DFT results

Calculations on CdZnIn$_4$O$_8$ (R3m) with HSE06 hybrid DFT yield a computed E$_g$ (direct) of 2.06 eV and a computed energy gap including spin-orbit interaction of 2.05 eV.
Calculations on Sc8CAs3S3 (R-3m) with r2SCAN meta-GGA yield a bulk modulus K of 88 GPa.
With r2SCAN meta-GGA, we obtain for Ca3Fe2Ge4 (C2/m) an electron occupation of the 3d subshell per iron atom of 6.7, an iron 3d band centre (filled states only, Fermi level at zero) of -2.81 eV, an electron occupation of the 4s subshell per germanium atom of 1.6, a germanium 4s band centre (filled states only, Fermi level at zero) of -8.64 eV, an electron occupation of the 4p subshell per germanium atom of 3.5 and a germanium 4p band centre (filled states only, Fermi level at zero) of -2.60 eV.
Calculations on Ni$_2$FeAsO$_6$ (R3) with r²SCAN+U yield an elastic modulus c$_{15}$ of -1.3 GPa.